Computed values

| Formula | Symmetry | Case | Method | Remark | Formation energy [eV per atom] | measured |
|---|---|---|---|---|---|---|
| GaIrTiZn | F-43m | - | MS-PBEl | doubtful: it includes the strain energy of another functional's geometry | -0.6 | - |
| La3Pd2Sn4 | C2/m | - | vdW-DF-cx | doubtful: it includes the strain energy of another functional's geometry | -0.8 | - |
| Cd3HgMg2O6 | P1 | - | GGA-PBEsol | - | -1.5 | - |
| HgSSe2Zn2 | Cm | - | HSE06 | - | -0.7 | - |
| CrMn3MoV | I4/mmm | - | GGA-PBEsol | - | 0.0 | - |
| AgInSn | R3m | - | r²SCAN | - | 0.1 | - |
| HgPbSe4Sn2 | Cccm | - | PET-OMAD-S (machine-learned potential) | - | -0.4 | - |
| Cu3Ir | R-3m | - | vdW-DF3-opt2 | doubtful: it includes the strain energy of another functional's geometry | 0.1 | - |
| NiSi2Zr2 | C2/m | - | PET-OMat-S (machine-learned potential) | - | -0.9 | - |
| CuSi4Zr2 | Cmcm | - | GGA-PBEsol | - | -0.7 | - |
| Ca3MnGa3Ge2 | P-62m | - | MACE-MPA-0 (machine-learned potential) | - | -0.4 | - |
| BaBiCdPSr | Cmc2_1 | - | SCAN | doubtful: it includes the strain energy of another functional's geometry | -1.0 | - |
| CrSeI | P21/m | sheet, 1 layer | HSE06 | doubtful: it includes the strain energy of another functional's geometry | -0.8 | - |
| Cd3Se4Sn | I-42m | - | N12 | doubtful: it includes the strain energy of another functional's geometry | -0.4 | - |
| As2Ga5N2Sb | Cm | - | r²SCAN | - | -0.2 | - |
| ordered NbAs0.5P0.5 | Cm | - | GGA-PBEsol | - | -0.9 | - |
| TiNi (titanium nickelide) | Cmcm | - | mBEEF | doubtful: it includes the strain energy of another functional's geometry | -0.4 | TiNi (CsCl type, Pm-3m): formation enthalpy = -15.9 kcal/mol (298 K) |
| AuCuPd5Sn | Amm2 | - | PET-MAD-S 1.6 (machine-learned potential) | - | -0.3 | - |
| P2ScTi2Zr | I4mm | - | HSE06 | doubtful: it includes the strain energy of another functional's geometry | -1.3 | - |
| AsCaMg2P | Cmmm | - | GAM | - | -0.2 | - |
| Po4S5O3 | P-43m | - | GGA-PBEsol | - | 0.0 | - |
| MoNb4Ta3 | Im-3m | - | LDA | doubtful: it includes the strain energy of another functional's geometry | 0.0 | - |
| Al2FeGa4Y2 | I4/mmm | - | GGA-PBEsol | - | -0.5 | - |
| AlCaInMg5 | C2/c | - | PET-MAD-S 1.6 (machine-learned potential) | - | -0.1 | - |
| IrO4Ru | I4_1md | - | MACE-MPA-0 (machine-learned potential) | - | -1.1 | - |
| MgV4AlC2 | P-6m2 | - | HSE06 | doubtful: it includes the strain energy of another functional's geometry | -0.5 | - |
| AsCuIn2S2 | I-4m2 | - | r2SCAN+D3(BJ) | - | -0.5 | - |
| cubic AlH6K2Li | - | - | GGA-PBEsol | - | -0.3 | - |
| Ba2MgH6 | P-3m1 | - | HSE06 | - | -0.5 | - |
| Cu2Ga7Sr3 | C2/m | - | r2SCAN+rVV10 | - | -0.4 | - |
| AgCaSb | Pnma | - | TM | doubtful: it includes the strain energy of another functional's geometry | -0.7 | - |
| HfSSe | Cm | nanosheet, 1 monolayer | rVV10 | - | -1.4 | - |